Simulation summary

[PBEsol] NiSc (No. 221), (110) face, film 13.3 angstroms in thickness: γ_surf = 1.45 J m⁻²
[r2SCAN] Co2Pd2Ni (R3m), (11-20) surface, 7.8 Å film (remark: doubtful: it includes the strain energy of another functional's geometry): γ_surf = 1.75 J m⁻²
[vdW-DF2] CaNiAl (Pbcm), (010) surface, 11.2 Å film (remark: doubtful: it includes the strain energy of another functional's geometry): γ_surf = 1.03 J m⁻²
[PBEsol] ZrPdGe (Pnma), (001) surface, 3.8 Å film: γ_surf = 2.13 J m⁻²
[HSE06] Bi (No. 194), (10-10) face, film 9.3 angstroms in thickness (remark: doubtful: it includes the strain energy of another functional's geometry): γ_surf = 0.20 J m⁻² [lab value: Bi (phase not stated): mean surface energy 0.55 J/m² (523 K, approximate value)]
[PBEsol] GaCdNO (No. 29), (010) face, film 13.8 angstroms in thickness: γ_surf = 0.92 J m⁻²
[PBEsol] Sc3Rh (Pnma), (100) surface, 9.8 Å film: γ_surf = 1.54 J m⁻²
[r2SCAN+SOC] IrAsTe (No. 14), (110) face, film 13.1 angstroms in thickness (remark: doubtful: it includes the strain energy of another functional's geometry): γ_surf = 1.48 J m⁻²
[LDA] Li2BrI (Cm), (010) surface, 6.5 Å film (remark: doubtful: it includes the strain energy of another functional's geometry): γ_surf = 0.26 J m⁻²
[HSE06] HfPdAgIn (F-43m), (110) surface, 11.6 Å film (remark: doubtful: it includes the strain energy of another functional's geometry): γ_surf = 1.37 J m⁻²
[LDA] NiTiSi2 (No. 129), (100) face, film 10.7 angstroms in thickness (remark: doubtful: it includes the strain energy of another functional's geometry): γ_surf = 2.39 J m⁻²
[PBEsol] CaTl3 (Pm-3m), (311) surface, 8.6 Å film (remark: doubtful: the cells may differ in a second way, such as a distortion that only some of them made, so their differences needn't come from the stated change): γ_surf = 0.57 J m⁻²
[r2SCAN] CoRu5Sc6 (No. 71), (001) face, film 20.0 angstroms in thickness: γ_surf = 2.05 J m⁻²
[PBEsol] AlZn2Ba (No. 160), (11-20) face, film 4.3 angstroms in thickness: γ_surf = 0.77 J m⁻²
[rev-vdW-DF2] IrTi4Zr (No. 12), (100) face, film 16.1 angstroms in thickness (remark: doubtful: it includes the strain energy of another functional's geometry): γ_surf = 2.50 J m⁻²
[HSE06] Cu2AgAu2Pd2 (No. 12), (001) face, film 17.7 angstroms in thickness (remark: doubtful: it includes the strain energy of another functional's geometry): γ_surf = 1.25 J m⁻²